1. vacancy-ordered double perovskite cesium tin(IV) bromide (Fm-3m): r2SCAN meta-GGA calculated density 4.33 g/cm^3, crystal binding energy relative to isolated atoms 2.85 eV atom⁻¹
2. Ba4 Bi2 Hg1 (I4/mcm): r²SCAN+rVV10 calculated density 6.55 g/cm^3, formation energy with respect to competing phases 188 meV per atom, crystal binding energy relative to isolated atoms 2.94 eV atom⁻¹, electronic density of states at the Fermi level N(E<sub>F</sub>) 0.39 per eV per atom
3. LiCaTeI (P4/mmm): r²SCAN+rVV10 calculated density 4.14 g/cm^3, formation energy with respect to competing phases 59 meV per atom, crystal binding energy relative to isolated atoms 3.54 eV atom⁻¹
4. Ba2 Ga1 Ir1 (Amm2): DFT (PBE) calculated density 6.75 g/cm^3, formation energy with respect to competing phases -12 meV per atom, crystal binding energy relative to isolated atoms 3.77 eV atom⁻¹, electronic density of states at the Fermi level N(E<sub>F</sub>) 0.50 per eV per atom
5. Ba3 Cl2 O5 W1 (Amm2): r²SCAN+rVV10 calculated density 5.43 g/cm^3, formation energy with respect to competing phases 51 meV per atom, crystal binding energy relative to isolated atoms 5.87 eV atom⁻¹
6. 1T-titanium diselenide (P-3m1): r2SCAN meta-GGA calculated density 4.93 g/cm^3, formation energy with respect to competing phases -46 meV per atom, crystal binding energy relative to isolated atoms 4.54 eV atom⁻¹, electronic density of states at the Fermi level N(E<sub>F</sub>) 0.15 per eV per atom; vs measured: density = 5.26 g/cm³ (hexagonal), cohesive energy = 4.49 eV per atom (heats of formation)
7. Cr1 Nb1 Si1 (P-62m): DFT (PBE) calculated density 6.80 g/cm^3, formation energy with respect to competing phases 19 meV per atom, crystal binding energy relative to isolated atoms 5.73 eV atom⁻¹, electronic density of states at the Fermi level N(E<sub>F</sub>) 0.58 per eV per atom; vs measured: density = 6.6 g/cm³ (Fe2P type, direct density measurement)
8. H1 Nb4 Te2 (P-4m2): r²SCAN+rVV10 calculated density 7.87 g/cm^3, crystal binding energy relative to isolated atoms 5.25 eV atom⁻¹, electronic density of states at the Fermi level N(E<sub>F</sub>) 0.727 per eV per atom